With r2SCAN+U, we obtain for Mg4VO5 (C2/m) a formation enthalpy of -2.86 eV/atom.
With DFT-r2SCAN, we obtain for Hf2GeN4 (Fd-3m) a formation enthalpy of -1.18 eV/atom.
With DFT-r2SCAN, we obtain for Y4Sb3O12(AsO4) (C2) a formation enthalpy of -2.58 eV/atom.
Calculations on GdYC4 (Cmmm) with DFT-r2SCAN yield a formation enthalpy of -0.31 eV/atom.
With DFT-r2SCAN, we obtain for CsPaO3 (Pm-3m) a formation enthalpy of -3.30 eV/atom.
Calculations on Y7Ta3O18 (P-1) with r2SCANh yield a formation enthalpy of -3.67 eV/atom.
Calculations on GeSi2As3 (Cmc21) with r2SCAN+rVV10 yield a formation enthalpy of -0.07 eV/atom.
With DFT-r2SCAN, we obtain for YTa7O19 (yttrium heptatantalate) (P-6c2) a formation enthalpy of -3.20 eV/atom.
With r2SCAN+U, we obtain for MnO2 (Pa-3) a formation enthalpy of -1.67 eV/atom. When MnO2 (β, P42/mnm) is measured, the formation enthalpy is -520 kJ/mol (298.15 K).
Calculations on LiMgTiWO6 (R3) with r2SCAN+rVV10 yield a formation enthalpy of -2.75 eV/atom.
Calculations on Ca2FeH6 (dicalcium iron hexahydride) (Fm-3m) with DFT-r2SCAN yield a formation enthalpy of -0.61 eV/atom.
Calculations on BaSn2F6·H2O (P-1) with r2SCAN+rVV10 yield a formation enthalpy of -2.55 eV/atom.
Calculations on Gd2CuMnO6 (P21/c) with r2SCAN+U yield a formation enthalpy of -2.66 eV/atom.
With r2SCANh, we obtain for CdNiMn2O6 (R3) a formation enthalpy of -1.72 eV/atom.
With DFT-r2SCAN, we obtain for Rb3C6F2 (R-3m) a formation enthalpy of -1.06 eV/atom.
With DFT-r2SCAN, we obtain for BePo (beryllium polonide) (P63mc) a formation enthalpy of -0.13 eV/atom.